DFT results

[LDA] face-centered cubic elemental tantalum (remark: doubtful: the cell is unstable against strain in DFT): second-order elastic constant C11 = 80.94 GPa, second-order elastic constant C12 = 297.7 GPa, second-order elastic constant C44 = 24.08 GPa
[MACE-MPA-0 (machine-learned potential)] Li2MgSi2O6 (R-3): second-order elastic constant C11 = 107.8 GPa, second-order elastic constant C12 = 115.1 GPa, second-order elastic constant C13 = -11.20 GPa, second-order elastic constant C33 = 89.10 GPa, second-order elastic constant C44 = -3.20 GPa
[MACE-MPA-0 (machine-learned potential)] La2MoSbS2 (P-4m2): second-order elastic constant C11 = 107.0 GPa, second-order elastic constant C12 = 83.29 GPa, second-order elastic constant C13 = 44.75 GPa, second-order elastic constant C33 = 132.0 GPa, second-order elastic constant C44 = -1.27 GPa
[SevenNet-0 (machine-learned potential)] InAu3O2 (R-3m) (remark: doubtful: it relaxed to a cell whose proportions differ from the given one's by over 8%): second-order elastic constant C11 = 84.88 GPa, second-order elastic constant C12 = 72.07 GPa, second-order elastic constant C13 = 33.14 GPa, second-order elastic constant C33 = 35.82 GPa, second-order elastic constant C44 = -1.81 GPa
[MACE-MPA-0 (machine-learned potential)] Li2HgSi2O6 (R-3): second-order elastic constant C11 = 103.8 GPa, second-order elastic constant C12 = 62.09 GPa, second-order elastic constant C13 = 3.69 GPa, second-order elastic constant C33 = 24.63 GPa, second-order elastic constant C44 = -3.73 GPa
[PET-MAD-S 1.6 (machine-learned potential)] RuSi2 (Fm-3m) (remark: doubtful: the cell is unstable against strain in DFT): second-order elastic constant C11 = 137.1 GPa, second-order elastic constant C12 = 142.1 GPa, second-order elastic constant C44 = -32.79 GPa
[PBE+D3(BJ)] ZnSnO2 (P4mm) (remark: doubtful: the cell is unstable against strain in DFT): second-order elastic constant C11 = 90.60 GPa, second-order elastic constant C12 = 83.84 GPa, second-order elastic constant C13 = 9.66 GPa, second-order elastic constant C33 = 20.53 GPa, second-order elastic constant C44 = -5.17 GPa
[LDA] SnO2 (tin(IV) oxide) (P4_2/nmc) (remark: doubtful: the cell is unstable against strain in DFT): second-order elastic constant C11 = 291.4 GPa, second-order elastic constant C12 = 257.8 GPa, second-order elastic constant C13 = 85.31 GPa, second-order elastic constant C33 = 245.8 GPa, second-order elastic constant C44 = -6.27 GPa
[LDA] YZn3PAs2 (P-6m2) (remark: doubtful: the cell is unstable against strain in DFT): second-order elastic constant C11 = 82.54 GPa, second-order elastic constant C12 = 64.45 GPa, second-order elastic constant C13 = 14.02 GPa, second-order elastic constant C33 = 182.1 GPa, second-order elastic constant C44 = -15.87 GPa
[PET-OMAD-S (machine-learned potential)] cubic vanadium(II) oxide (remark: doubtful: the cell is unstable against strain in DFT): second-order elastic constant C11 = 435.7 GPa, second-order elastic constant C12 = 137.1 GPa, second-order elastic constant C44 = -52.69 GPa
[GFN1-xTB (tight binding)] fcc platinum: second-order elastic constant C11 = 196.3 GPa, second-order elastic constant C12 = 192.6 GPa, second-order elastic constant C44 = -29.87 GPa [observed: C11 347 GPa (cubic, single crystal, 298 K), C12 250.7 GPa (fcc, 298 K), C44 76.5 GPa (fcc)]
[MACE-MPA-0 (machine-learned potential)] MgSnO2 (P-6m2) (remark: doubtful: the cell is unstable against strain in DFT): second-order elastic constant C11 = 85.87 GPa, second-order elastic constant C12 = 91.99 GPa, second-order elastic constant C13 = 44.63 GPa, second-order elastic constant C33 = 94.26 GPa, second-order elastic constant C44 = 19.57 GPa
[MACE-MPA-0+D3(BJ) (machine-learned potential)] LaLuO3 (lanthanum lutetium oxide) (P3m1): second-order elastic constant C11 = 181.8 GPa, second-order elastic constant C12 = 159.7 GPa, second-order elastic constant C13 = 85.82 GPa, second-order elastic constant C33 = 169.9 GPa, second-order elastic constant C44 = 60.08 GPa
[GGA-PBEsol] InGe (Pm-3m) (remark: doubtful: the cell is unstable against strain in DFT): second-order elastic constant C11 = 51.52 GPa, second-order elastic constant C12 = 66.59 GPa, second-order elastic constant C44 = 13.66 GPa
[MACE-MPA-0+D3(BJ) (machine-learned potential)] Zn2SbI (P3m1): second-order elastic constant C11 = 51.53 GPa, second-order elastic constant C12 = 38.05 GPa, second-order elastic constant C13 = 8.67 GPa, second-order elastic constant C33 = 30.78 GPa, second-order elastic constant C44 = -3.95 GPa
[PET-OMat-S (machine-learned potential)] LiZn4PBi2 (P4/mmm): second-order elastic constant C11 = 32.85 GPa, second-order elastic constant C12 = 26.92 GPa, second-order elastic constant C13 = 17.63 GPa, second-order elastic constant C33 = 69.62 GPa, second-order elastic constant C44 = -8.86 GPa
[MACE-MPA-0 (machine-learned potential)] SbAlP2 (P-4m2) (remark: doubtful: the cell is unstable against strain in DFT): second-order elastic constant C11 = 80.62 GPa, second-order elastic constant C12 = 31.08 GPa, second-order elastic constant C13 = 50.51 GPa, second-order elastic constant C33 = 99.72 GPa, second-order elastic constant C44 = -10.83 GPa
[MACE-MPA-0 (machine-learned potential)] TiSnSe (P3m1): second-order elastic constant C11 = 75.96 GPa, second-order elastic constant C12 = 26.98 GPa, second-order elastic constant C13 = 7.01 GPa, second-order elastic constant C33 = 27.02 GPa, second-order elastic constant C44 = -14.02 GPa
[LDA] ZnAl (Pm-3m) (remark: doubtful: the cell is unstable against strain in DFT): second-order elastic constant C11 = 46.65 GPa, second-order elastic constant C12 = 101.5 GPa, second-order elastic constant C44 = 34.46 GPa
[r²SCAN] TiPd (Pm-3m), on the lattice of HfPd (remark: doubtful): second-order elastic constant C11 = 67.49 GPa, second-order elastic constant C12 = 83.33 GPa, second-order elastic constant C44 = 16.07 GPa
[PET-OMat-S+D3(BJ) (machine-learned potential)] Hf2As2S (P-3m1) (remark: doubtful: the cell is unstable against strain in DFT): second-order elastic constant C11 = 90.64 GPa, second-order elastic constant C12 = 0.60 GPa, second-order elastic constant C13 = 0.54 GPa, second-order elastic constant C33 = -2.35 GPa, second-order elastic constant C44 = -35.89 GPa
[GGA-PBE] Pb2SbI (P3m1): second-order elastic constant C11 = 33.27 GPa, second-order elastic constant C12 = 14.63 GPa, second-order elastic constant C13 = 14.03 GPa, second-order elastic constant C33 = 23.26 GPa, second-order elastic constant C44 = -1.90 GPa
[MACE-MPA-0 (machine-learned potential)] Pd3AuInSn (P3m1): second-order elastic constant C11 = 156.7 GPa, second-order elastic constant C12 = 105.4 GPa, second-order elastic constant C13 = 75.70 GPa, second-order elastic constant C33 = 175.8 GPa, second-order elastic constant C44 = 13.79 GPa
[GGA-PBEsol] face-centered cubic columbium (remark: doubtful: the cell is unstable against strain in DFT): second-order elastic constant C11 = -25.38 GPa, second-order elastic constant C12 = 276.7 GPa, second-order elastic constant C44 = -66.77 GPa